Calculated properties

- ZnCdO2 [I-42d, No. 122], Ga_Zn, 1 in 8: rev-vdW-DF2 (remark: doubtful: it includes the strain energy of another functional's geometry) substitution energy -1.2 eV
- BiIn7Au4 [P-43m, No. 215], Sn_Bi, 1 in 4: GGA-PBEsol (remark: doubtful) substitution energy -0.3 eV